Computed values

[DFT (LDA)] hexagonal BaTiO3, nickel replacing titanium (Ni_Ti) (site 2 of 2), on 1 of 6 sublattice sites (remark: doubtful: it includes the strain energy of another functional's geometry): substitution energy = 8.30 eV
[PET-OMat-S (machine-learned potential)] tetragonal GeSiO4 (P-42_1m, #113), antimony replacing silicon (Sb_Si), on 1 of 4 sublattice sites: substitution energy = 5.72 eV
[WC] monoclinic Ga5PAs4 (Cm, #8), selenium replacing arsenic (Se_As) (site 1 of 2), on 1 of 12 sublattice sites (remark: doubtful: it includes the strain energy of another functional's geometry): substitution energy = 0.33 eV
[r2SCAN+rVV10] tetragonal In2AlP2Sb (I-4m2, #119), lead replacing indium (Pb_In), on 1 of 10 sublattice sites (remark: doubtful: it includes the strain energy of another functional's geometry): substitution energy = 1.43 eV
[DFT-PBE] monoclinic AsSbSeTe2 (C2, #5), bromine replacing selenium (Br_Se) (next to 2 As and 4 Sb), on 1 of 6 sublattice sites: substitution energy = -0.28 eV
[DFT-PBE] K2PtF6 (P-3m1), Cs substituting for K, 1 in 12: substitution energy = 0.07 eV
[PBEsol+D3(BJ)] In2GaAsSb2 (Pmn21), P substituting for As, 1 in 4 (remark: doubtful: it includes the strain energy of another functional's geometry): substitution energy = 0.07 eV
[MACE-MPA-0+D3(BJ) (machine-learned potential)] cubic Ga4As3P (P-43m, #215), sulfur replacing phosphorus (S_P), on 1 of 4 sublattice sites: substitution energy = -0.29 eV